Calculations on p-type conduction in Fe3H22Mg4Yb4 (#215) with r2SCAN with spin–orbit coupling (remark: The undoped crystal's own electrons and holes change the coefficient by 10 μV/K or more up to 10²¹ per cm³ at 300 K, up to 10²¹ at 600 K and up to 10²¹ at 900 K, and the second set's often at heavier doping and lower temperature too. Those values, of which some even have their sign reversed, hang on the gap, and on giving electrons and holes the same relaxation time. r2SCAN can close a real gap. HSE06 gives these bands a gap of 1.35 eV; The holes are so heavy that they may hop rather than move in bands, which the calculation assumes) yield a Seebeck coefficient (1e+18 cm⁻³ doping, 900 K) of -104 μV K⁻¹, a Seebeck coefficient (1e+19 cm⁻³ doping, 900 K) of -104 μV K⁻¹, a Seebeck coefficient (1e+20 cm⁻³ doping, 900 K) of -104 μV K⁻¹ and a Seebeck coefficient (1e+21 cm⁻³ doping, 900 K) of -110 μV K⁻¹.
With HSE, we obtain for electrons in Li3PrSb2 (P-3m1) a Seebeck coefficient (1e+18 cm⁻³ doping, 600 K) of -24 μV K⁻¹, a Seebeck coefficient (1e+19 cm⁻³ doping, 600 K) of -96 μV K⁻¹, a Seebeck coefficient (1e+20 cm⁻³ doping, 600 K) of -165 μV K⁻¹ and a Seebeck coefficient (1e+21 cm⁻³ doping, 600 K) of -69 μV K⁻¹.
Calculations on BiO3Y (#15) with r²SCAN yield a mean Y on-site force constant of 224 N/m, a mean Bi on-site force constant of 247 N/m and a mean O on-site force constant of 153 N/m.
With r2SCAN+U, we obtain for MnO6P2 (#15) a phonon cutoff frequency of 1350 1/cm, a highest LO phonon frequency at Γ of 1328 1/cm, an average phonon frequency of 516 1/cm, a first-moment Debye temperature of 990 K, a largest frequency gap in the phonon band structure of 98 1/cm and a zero-point energy (ZPE) of 96.0 meV per atom.
With r2SCAN+rVV10, we obtain for As4CdSn2Zn (#82) a mean Cd on-site force constant of 97 N/m, a mean Zn on-site force constant of 94 N/m, a mean Sn on-site force constant of 165 N/m and a mean As on-site force constant of 150 N/m.
Calculations on CrDyO4 (#98) with r2SCAN+U and HSE06 (remark: signs depend on the cell's orientation) yield a piezoelectric coefficient d14 of -2.7 pC/N.
With PBEsol with spin–orbit coupling, we obtain for AuBa (#62) a dimensionless electron–phonon coupling (EPC) strength λ of 0.30, a Σλ_ν/λ for the three lowest phonon branches (ν = 1–3) of 20 %, a Tc of 0.00 K, an anisotropic superconducting transition temperature of 0.00 K, a renormalized Sommerfeld coefficient γ0(1 + λep) of 3.7 mJ/(K² mol of formula units) and a spin-summed density of states at the Fermi energy of 0.60 per eV per atom.
Calculations on p-type conduction in SScSe (#2) with HSE06 with spin–orbit coupling yield a Seebeck coefficient (1e+18 cm⁻³ doping, 600 K) of 629 μV K⁻¹, a Seebeck coefficient (1e+19 cm⁻³ doping, 600 K) of 432 μV K⁻¹, a Seebeck coefficient (1e+20 cm⁻³ doping, 600 K) of 238 μV K⁻¹ and a Seebeck coefficient (1e+21 cm⁻³ doping, 600 K) of 85 μV K⁻¹.
With r2SCAN+rVV10, we obtain for ZnIn2Se2S2 (P1) (at 600 K) a wavenumber below which modes carry 50% of the heat in a polycrystal with 100 nm grains of 41 1/cm and a wavenumber below which modes carry 90% of the heat in a polycrystal with 100 nm grains of 71 1/cm.
With r²SCAN, we obtain for CuO2Rb3 (#14) a static dielectric constant ε0 of 8.1.
Calculations on Ca2ClN (#166) (T = 600 K) with r²SCAN yield a median speed of the phonons responsible for heat conduction along the easiest heat-flow direction of 2.4 km/s and a median phonon scattering time for heat-carrying modes in the direction of best heat conduction of 1.7 ps.
Calculations on the Bi 4f core level of alpha-Bi2O2(SeO3) (Aem2) (reference: bismuth, in space group 166) with r²SCAN yield a binding energy EB (E_VBM = 0) of 157.16 eV, a BE shift of 0.16 eV, a core-level shift in the initial-state approximation of -1.18 eV and a core-hole screening contribution to the binding energy shift of 1.34 eV.